compound, case, functional, remark, zero-point energy correction to the activation energy from the adsorbed state [eV], "zero-point correction to ETS, with the separated reactants as the zero of energy [eV]"
H-terminated Si(100)-(2×1) with one H per dimer atom, "reaction Si-H* + SiMe3Cl → Si-Cl* + SiHMe3 (ligand's swap with surface hydrogen), A = 1.18 nm² per surface cell", r²SCAN+rVV10, the saddle covers only part of the step, -0.02, 0.00